gas-phase reaction Mo(PF3)3 → Mo(PF3)2 + PF3 by a collision-limit estimate on PBE0-D3(BJ) (remark: not checked against measurements; a ground state's spin is unsure) → log10 of the upper limit to the high-pressure-limit rate constant (s⁻¹) at 200 °C -8.3, log10 of the upper limit to the high-pressure-limit rate constant (s⁻¹) at 300 °C -3.2, log10 of the upper limit to the high-pressure-limit rate constant (s⁻¹) at 400 °C 0.4
gas-phase reaction ZrFCl3 → ZrCl3 + F by a collision-limit estimate on PBE0-D3(BJ) (remark: not checked against measurements) → log10 of the upper limit to the high-pressure-limit rate constant (s⁻¹) at 200 °C -51.4, log10 of the upper limit to the high-pressure-limit rate constant (s⁻¹) at 300 °C -39.5, log10 of the upper limit to the high-pressure-limit rate constant (s⁻¹) at 400 °C -31.1